Crystal  Case  Theory  Remark  Result
Si(100)-2×1 saturated with coadsorbed OH and H (one pair per dimer, all OH on one side of the row)  reaction O-H* + Ta(NMe2)5 → O-Ta(NMe2)4* + HNMe2 (first ligand exchange), 1.18 nm² cell  r2SCAN+rVV10  this method missed its lab check on barriers  activation barrier (from the adsorbed state) 0.05 eV; transition-state energy (relative to the separated reactants) -0.94 eV; reverse barrier (from the adsorbed products) 1.45 eV; overall barrier (largest rise from any state to a later one, desorption included) 1.04 eV
α-cristobalite SiO2(101) with 4.9 single silanols per nm²  etch step (*O)2(*S)SiF + H(g) → (*O)2SiHF + *S• (H• breaking the Si-S back bond, from the Si side; S in place of one of the site's O neighbours), 1.63 nm² cell  RPBE//r2SCAN+rVV10  r2SCAN+rVV10 missed its lab check on barriers; a lower path may exist; semilocal DFT tends to lower or remove radicals' barriers  activation barrier (from the adsorbed state) 0.40 eV; transition-state energy (relative to the separated reactants) 0.48 eV; reverse barrier 0.05 eV; overall barrier (largest rise from any state to a later one) 0.48 eV
Ge(111) capped by a monolayer of H, one on each topmost Ge  etch step (*Ge)GeH2Cl + H(g) → *Ge• + GeH3Cl(g) (H• breaking the last Ge-Ge back bond), 1.25 nm² cell  HSE06-D3(BJ)//r2SCAN+rVV10 with a ωB97M-V cluster correction  r2SCAN+rVV10 missed its lab check on barriers; semilocal DFT tends to lower or remove radicals' barriers  activation barrier (from the adsorbed state) 0.27 eV; transition-state energy (relative to the separated reactants) 0.31 eV; reverse barrier (from the adsorbed products) 1.53 eV; overall barrier (largest rise from any state to a later one, desorption included) 0.36 eV
otherwise clean 2×2-reconstructed GaAs(111)A  reaction H2(g) + CH3* → H* + CH4(g) (exchange with a surface group; the molecule's H atom bonds to the surface group's C atom, and the rest of the molecule stays on the surface) at a surface Ga atom, a neighbouring As bears H, 1.66 nm² cell  HSE06-D3(BJ)//r2SCAN+rVV10  not checked against measurements  activation barrier (from the adsorbed state) 1.49 eV; transition-state energy (relative to the separated reactants) 1.41 eV; reverse barrier (from the adsorbed products) 1.93 eV; overall barrier (largest rise from any state to a later one, desorption included) 1.49 eV
GaN(0001) with 3 Cl per 4 outermost Ga atoms  etch step *GaCl + HF(g) → *GaCl-F + H (on 1 N) (HF splitting its H-F bond), at a site where one Ga atom starts bonded to N at 1.94, N at 1.95, N at 1.97, Cl at 2.17 Å, 1.05 nm² cell  HSE06-D3(BJ)//r2SCAN+rVV10  not checked against measurements; a barrierless path may exist; a higher saddle may lie on the way; the polar slab has an unscreened field; the saddle covers only a later part of the step  activation barrier (from the adsorbed state) 1.49 eV; transition-state energy (relative to the separated reactants) 1.10 eV; overall barrier (largest rise from any state to a later one) 1.49 eV
hydroxylated α-phase Al2O3(0001) at 15.3 bridging OH per nm²  reaction O-Si(OEt)3* + H2O → O-Si(OH)(OEt)2* + EtOH (co-reactant's ligand exchange; following O-H* + Si(OEt)4 → O-Si(OEt)3* + EtOH; the grafted Si is bonded to one O of the surface), 1.37 nm² cell  rev-vdW-DF2//r2SCAN+rVV10  r2SCAN+rVV10 missed its lab check on barriers  activation barrier (from the adsorbed state) 1.54 eV; transition-state energy (relative to the separated reactants) 0.95 eV; reverse barrier (from the adsorbed products) 1.43 eV
Ta(110) clean surface  reaction MoCl4* → MoCl3* + Cl* (further dissociation; following MoCl5 → MoCl4* + Cl*; the grafted Mo is bonded to four Ta of the surface), 1.23 nm² cell  rev-vdW-DF2//r2SCAN+rVV10  not checked against measurements; a lower path may exist; the starting surface has a lower form  activation barrier 0.09 eV
amorphous Si3N4 slab bearing 4.3 NH2 and 4.3 NH per square nanometer of surface  etch step (*N)Si(OH)3 + H2O(g) → *NH + Si(OH)4(g) (H2O breaking the last Si-N back bond; once the site has reacted with 2 H2O), at the Si that starts bonded to O at 1.63, O at 1.64, O at 1.64 and N at 1.71 Å, whose 1.71 Å bond breaks, 1.16 nm² cell  HSE06-D3(BJ)//r2SCAN+rVV10  r2SCAN+rVV10 missed its lab check on barriers; its edge-sharing tetrahedra may be unusually reactive; one patch of a glass that a learned potential made; one site of one small amorphous model; the surface is metastable, as it has a lower form  activation barrier (from the adsorbed state) 1.67 eV; transition-state energy (relative to the separated reactants) 1.06 eV; reverse barrier (from the adsorbed products) 1.08 eV
H-terminated InN(0001)  reaction H* + H* → H2(g) (recombinative desorption) at two neighbouring top atoms (In-H and In-H), H on three top atoms in four, 1.30 nm² cell  HSE06-D3(BJ)//r2SCAN+rVV10  r2SCAN+rVV10 missed its lab check on barriers  activation barrier 1.44 eV
(110) CuCl surface  ligand transfer Cl* + SiI(CH3)3 → I* + SiCl(CH3)3, which hands I to a top Cu atom (originally bonded to 3 Cl), 1.60 nm² cell  rev-vdW-DF2//r2SCAN+rVV10  r2SCAN+rVV10 missed its lab check on barriers; the whole slab distorted, so it may not be the real surface  activation barrier (from the adsorbed state) 1.00 eV; transition-state energy (relative to the separated reactants) 0.38 eV; reverse barrier (from the adsorbed products) 1.01 eV; overall barrier (largest rise from any state to a later one, desorption included) 1.00 eV
amorphous Si2N2O with 1.7 × 10¹⁴ NH2/cm², 3.4 × 10¹⁴ OH/cm² and 3.4 × 10¹⁴ NH/cm²  etch step (*NH)2(*O)Si(OH) + HCl(g) → (*NH)2(*O)SiCl + H2O(g) (HCl replacing OH), at the Si that starts bonded to O at 1.62, O at 1.66, N at 1.70 and N at 1.73 Å, whose 1.62 Å bond breaks, 1.18 nm² cell  RPBE//r2SCAN+rVV10  r2SCAN+rVV10 missed its lab check on barriers; a proton is already shared or passed in the adsorbed state; its edge-sharing tetrahedra may be unusually reactive; one patch of a glass that a learned potential made; one site of one small amorphous model; the surface is metastable, as it has a lower form  activation barrier (from the adsorbed state) 1.68 eV
Si0.5Ge0.5(100)(2×1) with two H per dimer (one on each atom)  etch step (*Ge)2(*SiH)Ge• + CH3Cl(g) → (*Ge)2(*SiH)GeCl + CH3(g) (the dangling bond taking Cl from CH3Cl), 1.22 nm² cell  r2SCAN+rVV10  this method missed its lab check on barriers; one random arrangement of the alloy; semilocal DFT tends to lower or remove radicals' barriers  activation barrier (from the adsorbed state) 0.46 eV; transition-state energy (relative to the separated reactants) 0.21 eV; reverse barrier (from the adsorbed products) 0.41 eV; overall barrier (largest rise from any state to a later one, desorption included) 0.46 eV
fluorinated (111) facet of bixbyite In2O3 carrying 3.4 F per square nanometre  ligand transfer F* + Zn(CH3)2 → CH3* + ZnF(CH3), which hands CH3 to a top In atom (originally bonded to 3 O and 3 F), 1.78 nm² cell  RPBE//r2SCAN+rVV10  r2SCAN+rVV10 missed its lab check on barriers; a higher saddle may lie on the way; the barrier may be largely the molecule's release from another site; the reagent may bind far more strongly at the surface's O  activation barrier (from the adsorbed state) 0.94 eV; overall barrier (largest rise from any state to a later one, desorption included) 1.34 eV
ZnF2(110) with an extra ZnF2 formula unit  ligand transfer F* + Sn(acac)2 → acac* + SnF(acac), which hands acac to the added Zn atom (originally bonded to 5 F), 1.65 nm² cell  HSE06-D3(BJ)//r2SCAN+rVV10  r2SCAN+rVV10 missed its lab check on barriers; a higher saddle may lie on the way; a lower path may exist; the saddle covers only a later part of the step  activation barrier (from the start of the path) 0.84 eV; transition-state energy (relative to the separated reactants) -1.23 eV
hydroxylated m-HfO2(001) slab carrying 7.6 bridging OH groups per square nanometre  reaction O-H* + O-Ta(NMe2)4* → (O)2Ta(NMe2)3* + HNMe2 (later ligand exchange; following O-H* + Ta(NMe2)5 → O-Ta(NMe2)4* + HNMe2; the grafted Ta is bonded to two O and one OH of the surface), 1.06 nm² cell  r2SCAN+rVV10  this method missed its lab check on barriers; a higher saddle may lie on the way  activation barrier 0.20 eV; reverse barrier (from the adsorbed products) 1.14 eV
SnF4(001)  ligand transfer F* + GeCl4 → Cl* + GeFCl3, which hands Cl to a top Sn atom (originally bonded to 6 F), 1.65 nm² cell  ωB97M-V//r2SCAN+rVV10  r2SCAN+rVV10 missed its lab check on barriers  activation barrier (from the adsorbed state) 1.00 eV; transition-state energy (relative to the separated reactants) 0.59 eV; reverse barrier (from the adsorbed products) 1.39 eV; overall barrier (largest rise from any state to a later one, desorption included) 1.00 eV